Simulation summary

Hf2CrMn3 (R-3m, no. 166), neutral V_Mn defect, 24-atom host supercell / r²SCAN (remark: doubtful) / near-Fermi-level density of states (DOS, window half-width ≈ 0.4 eV): 0.767 states/eV per atom / spin polarization near the Fermi level: -6.59 % / total spin magnetic moment of the cell: 10.66 μ_B / largest on-site spin moment: 2.414 μ_B
Y5Ge3 (P63/mcm, no. 193), As_Ge defect, 1 out of 12 / HSE12s / near-Fermi-level density of states (DOS, window half-width ≈ 0.4 eV): 0.470 states/eV per atom
Co3Al (Fm-3m), (110) surface, 4.0 Å film / PBEsol+DMFT / long-time d-shell moment in the paramagnet (maximum over sites): 1.257 μ_B / largest instantaneous d-shell magnetic moment: 1.733 μ_B / quasiparticle mass enhancement: 3.281
CoPt2 (I41/amd, no. 141), (001)-oriented surface, d_slab = 5.7 Å / r2SCAN+rVV10 (remark: doubtful: it includes the strain energy of another functional's geometry) / surface energy σ: 2.70 J/m2
BaZn2Sb2, (100) thin film, roughly 13 angstroms thick, using the ordered phase's crystallographic axes, outermost zinc atoms replaced by mercury / SOGGA / work function φ: 4.08 eV
Ruddlesden-Popper Ba2SnO4 (I4/mmm), (100) surface, 4.2 Å film / GGA-PBEsol / ionization potential (IP): 4.23 eV
Cs2Rb3CuSb2 (R3m, no. 160) / HSE / calculated E_g: 1.42 eV
FeIn2Se4 (I-42m, no. 121) / GGA-PBEsol (remark: without LO-TO splitting) / highest-frequency Γ mode without LO–TO splitting: 244 cm⁻¹